DFT results

## fluorine-terminated m-ZrO2(-111) with a F surface density of 18.0 nm⁻², reaction Zr* + F* + H2O(g) → Zr(OH)* + HF(g) at a top Zr atom (originally bonded to 6 F; already out on the surface, 6.4 Å from its lattice site), on a reconstructed surface, cell area 1.33 nm²
r²SCAN+rVV10 results
remark: not checked against measurements; includes a rearrangement of the surface; the surface has many rebuilt forms, and lower ones may exist; the surface is metastable, as it has a lower form
ligand uptake energy (negative = exothermic): 0.19 eV